PdGeSe$_{4}$ (P2/m, monoclinic) by r²SCAN+rVV10 => elastic constant C$_{11}$ 142 GPa, elastic constant C$_{12}$ 38.2 GPa, elastic constant C$_{13}$ 15.2 GPa, elastic constant C$_{22}$ 127 GPa, elastic constant C$_{23}$ 15.5 GPa, elastic constant C$_{33}$ 25.7 GPa
Ni2Pt3Cu3 (Immm) by r2SCAN => elastic constant C$_{11}$ 250 GPa, elastic constant C$_{12}$ 181 GPa, elastic constant C$_{13}$ 175 GPa, elastic constant C$_{22}$ 284 GPa, elastic constant C$_{23}$ 183 GPa, elastic constant C$_{33}$ 276 GPa